Calculated properties

DFT-LDA run on SrHfO3 crystallized in a perovskite lattice, coherent (001) layer, biaxial misfit strain um = 0%, Pnma phase, pseudo-cubic axes ordered a ≤ b (remark: the same calculation in PBEsol on the r2SCAN+rVV10 structure missed its lab check) finished: clamped-ion permittivity ε∞,a = 4.47, ε∞ along b = 4.44, electronic (ion-clamped) permittivity along c = 4.47
PBEsol on r²SCAN+rVV10 geometries run on perovskite SrTiO3 with 2 In for Ti and 1 O vacancy in 8 formula units, lowest arrangement found, stress-free, space group P1, pseudocubic axes a ≤ b ≤ c (remark: this method missed its lab check) finished: clamped-ion permittivity ε∞,a = 5.45, ε∞ along b = 5.24, electronic (ion-clamped) permittivity along c = 5.31
DFT-LDA run on Ruddlesden-Popper phase Sr4Ti3O10, (001) film at +0.5% biaxial strain, space group Cmce, the ideal Ruddlesden-Popper cell's axes a ≤ b (remark: the same calculation in PBEsol on the r2SCAN+rVV10 structure missed its lab check; its symmetry isn't settled) finished: clamped-ion permittivity ε∞,a = 5.75, ε∞ along b = 5.75, electronic (ion-clamped) permittivity along c = 5.55
DFT (PBEsol) run on rutile-phase TiO2, (111) epilayer, strain = 25% of the pseudomorphic value on MoO2, SG C2/c, ideal rutile axes a ≤ b (remark: the same calculation in PBEsol on the r2SCAN+rVV10 structure missed its lab check) finished: clamped-ion permittivity ε∞,a = 7.05, ε∞ along b = 7.05, electronic (ion-clamped) permittivity along c = 8.68
DFT (PBEsol) run on Al-doped rutile TiO2 with 2 Al replacing Ti and 2 interstitial H per 8 formula units, lowest-energy config. found, stress = 0, SG P1, ideal rutile axes, a ≤ b (remark: the same calculation in PBEsol on the r2SCAN+rVV10 structure missed its lab check) finished: clamped-ion permittivity ε∞,a = 5.59, ε∞ along b = 5.69, electronic (ion-clamped) permittivity along c = 6.67
DFT (PBEsol) run on rutile TiO2 with 2 Y for Ti and 2 interstitial Li in 8 formula units, lowest arrangement found, stress-free, space group Ima2, the ideal rutile cell's axes a ≤ b (remark: the same calculation in PBEsol on the r2SCAN+rVV10 structure missed its lab check) finished: clamped-ion permittivity ε∞,a = 5.34, ε∞ along b = 5.34, electronic (ion-clamped) permittivity along c = 5.78
PBEsol on r²SCAN+rVV10 geometries run on (110)-oriented SrTiO3/BaZrO3 perovskite superlattice, 3 and 1 cation planes in turn, stress-free, space group Pmc21, pseudocubic axes a ≤ b (remark: this method missed its lab check) finished: clamped-ion permittivity ε∞,a = 5.74, ε∞ along b = 5.74, electronic (ion-clamped) permittivity along c = 5.24
DFT (PBEsol) run on 8-formula-unit perovskite CaTiO3 cell containing 1 Al and 1 Nb in place of Ti atoms, minimum-energy configuration among those sampled, fully optimized, P-1 symmetry, a ≤ b ≤ c in pseudocubic notation (remark: the same calculation in PBEsol on the r2SCAN+rVV10 structure missed its lab check) finished: clamped-ion permittivity ε∞,a = 5.87, ε∞ along b = 5.88, electronic (ion-clamped) permittivity along c = 5.87
PBEsol on r²SCAN+rVV10 geometries run on perovskite CaTiO3 with 1 Ge for Ti in 8 formula units, stress-free, space group P-1, pseudocubic axes a ≤ b ≤ c (remark: this method missed its lab check) finished: clamped-ion permittivity ε∞,a = 6.00, ε∞ along b = 6.03, electronic (ion-clamped) permittivity along c = 6.03
PBEsol on r²SCAN+rVV10 geometries run on perovskite-phase SrHfO3 with 1 hafnium substituted for strontium and 1 strontium vacancy for every 8 formula units, lowest arrangement found, stress-free, space group Pmm2, pseudocubic axes a ≤ b ≤ c (remark: this method missed its lab check) finished: clamped-ion permittivity ε∞,a = 4.47, ε∞ along b = 4.38, electronic (ion-clamped) permittivity along c = 4.41
PBEsol on r²SCAN+rVV10 geometries run on Ruddlesden-Popper phase Ca2TiO4, (001) thin film, +2% in-plane biaxial strain, P42/ncm, ideal Ruddlesden-Popper setting with a ≤ b (remark: this method missed its lab check) finished: clamped-ion permittivity ε∞,a = 5.12, ε∞ along b = 5.12, electronic (ion-clamped) permittivity along c = 4.81
DFT-LDA run on Ruddlesden-Popper phase Sr2ZrO4, (001) thin film, 0% in-plane biaxial strain, P42/ncm, ideal Ruddlesden-Popper setting with a ≤ b (remark: the same calculation in PBEsol on the r2SCAN+rVV10 structure missed its lab check) finished: clamped-ion permittivity ε∞,a = 4.23, ε∞ along b = 4.23, electronic (ion-clamped) permittivity along c = 4.18
DFT (PBEsol) run on Ga-doped anatase TiO2 with 2 Ga substituting for Ti and 1 oxygen vacancy per 8 formula units, lowest-energy configuration found, relaxed to zero stress, space group C2/m, parent anatase axes with a ≤ b (remark: the same calculation in PBEsol on the r2SCAN+rVV10 structure missed its lab check; the anatase cell is probably only metastable) finished: clamped-ion permittivity ε∞,a = 5.75, ε∞ along b = 5.08, electronic (ion-clamped) permittivity along c = 5.27
DFT-LDA run on rutile-structured TiO2 with 2 aluminum substituted for titanium and 1 missing oxygen atom per 8 formula units, (110) film, biaxial strain ε = +2%, minimum-energy configuration among those sampled, Cm space group, ideal rutile coordinates with a ≤ b (remark: the same calculation in PBEsol on the r2SCAN+rVV10 structure missed its lab check) finished: clamped-ion permittivity ε∞,a = 5.74, ε∞ along b = 5.74, electronic (ion-clamped) permittivity along c = 6.51
DFT (PBEsol) run on (001)-oriented TiO2/GeO2 superlattice in the rutile structure, sublayers of 2 and 2 cation planes, stress-free P-421m structure, axes as in undistorted rutile, ordered a ≤ b (remark: the same calculation in PBEsol on the r2SCAN+rVV10 structure missed its lab check) finished: clamped-ion permittivity ε∞,a = 5.92, ε∞ along b = 5.92, electronic (ion-clamped) permittivity along c = 6.69
DFT (PBEsol) run on perovskite CaTiO3, (001) film at +1% biaxial strain, space group P1, pseudocubic axes a ≤ b (remark: the same calculation in PBEsol on the r2SCAN+rVV10 structure missed its lab check) finished: clamped-ion permittivity ε∞,a = 6.07, ε∞ along b = 6.07, electronic (ion-clamped) permittivity along c = 6.22
DFT (PBEsol) run on rutile-structured TiO2 with 2 aluminum substituted for titanium and 1 missing oxygen atom per 16 formula units, lowest in energy of the arrangements tried, relaxed to σij = 0, Cm space group, indexed on the ideal rutile cell with a ≤ b (remark: the same calculation in PBEsol on the r2SCAN+rVV10 structure missed its lab check) finished: clamped-ion permittivity ε∞,a = 6.16, ε∞ along b = 6.16, electronic (ion-clamped) permittivity along c = 7.56
PBEsol on r²SCAN+rVV10 geometries run on (Al + Ta)-doped rutile TiO2 (8-f.u. cell, Ti sites substituted with 1 Al and 1 Ta), RuO2-clamped (110) epitaxial film, most stable arrangement identified, space group Cm, ideal rutile axis convention with a ≤ b (remark: this method missed its lab check; for one orientation of the dopants) finished: clamped-ion permittivity ε∞,a = 6.57, ε∞ along b = 6.57, electronic (ion-clamped) permittivity along c = 7.35
DFT-LDA run on rs-MgO (16-f.u. supercell, 4 Mg replaced with Be), one quasi-random atomic arrangement, (001) film strained 0% along both in-plane directions, symmetry P1, pseudo-cubic axes ordered a ≤ b (remark: the same calculation in PBEsol on the r2SCAN+rVV10 structure missed its lab check) finished: clamped-ion permittivity ε∞,a = 3.14, ε∞ along b = 3.15, electronic (ion-clamped) permittivity along c = 3.14
DFT (PBEsol) run on Ruddlesden-Popper Sr2SnO4, stress-free, space group P42/ncm, the ideal Ruddlesden-Popper cell's axes a ≤ b (remark: the same calculation in PBEsol on the r2SCAN+rVV10 structure missed its lab check) finished: clamped-ion permittivity ε∞,a = 4.00, ε∞ along b = 4.00, electronic (ion-clamped) permittivity along c = 3.98
PBEsol on r²SCAN+rVV10 geometries run on Ruddlesden-Popper phase Sr5Ti4O13, (001) film at -3% biaxial strain, space group Ccce, the ideal Ruddlesden-Popper cell's axes a ≤ b (remark: this method missed its lab check) finished: clamped-ion permittivity ε∞,a = 5.95, ε∞ along b = 5.95, electronic (ion-clamped) permittivity along c = 5.57
PBEsol on r²SCAN+rVV10 geometries run on Ga-doped rutile TiO2 with 2 Ga replacing Ti and 2 interstitial H per 8 formula units, lowest-energy config. found, stress = 0, SG P1, ideal rutile axes, a ≤ b (remark: this method missed its lab check) finished: clamped-ion permittivity ε∞,a = 5.84, ε∞ along b = 5.91, electronic (ion-clamped) permittivity along c = 6.93
PBEsol on r²SCAN+rVV10 geometries run on rutile TiO2 with 1 Ti replaced by Sr and 2 O by F in a supercell of 8 formula units, zero-stress geometry, most favorable configuration found, SG Imm2, directions from the ideal rutile cell, a ≤ b (remark: this method missed its lab check) finished: clamped-ion permittivity ε∞,a = 5.38, ε∞ along b = 5.38, electronic (ion-clamped) permittivity along c = 5.71
PBEsol on r²SCAN+rVV10 geometries run on perovskite SrTiO3 with 1 Sr replaced by La and 1 Ti by Al in a supercell of 4 formula units, configuration: lowest energy found, film orientation: (001), biaxial strain: +2%, space group: P1, axes: pseudocubic with a ≤ b (remark: this method missed its lab check; for one orientation of the dopants) finished: clamped-ion permittivity ε∞,a = 5.64, ε∞ along b = 5.64, electronic (ion-clamped) permittivity along c = 5.72